Calculated properties

polar orthorhombic (Pca21) HfO2 with Sr on 6.25% of the cation sites and compensating vacancies on 3.12% of the O sites, with the dopants filling adjacent cation planes in turn, normal to the polar phase's b axis (polarization flipped uniformly in a stress-free Hf30Sr2O62 cell, Pbcm route with oxygen moving to the other side of the cation planes) was studied in HSE06 on r2SCAN+rVV10 geometries, where its calculated band-gap energy (at the transition state) equals 4.19 eV.